r2SCAN+U gives orthorhombic titanium vanadium oxide (Ti$_2$VO$_4$) [Fdd2, orthorhombic] (temperature: 900, grain: 50) a relative weight of four-phonon processes in the scattering of heat-conducting phonons at 900 K (r2SCAN+U Boltzmann transport) of 8.8 % and a phonon mean free path at 50% cumulative lattice thermal conductivity at 900 K (BTE, r2SCAN+U) of 10.0 nm.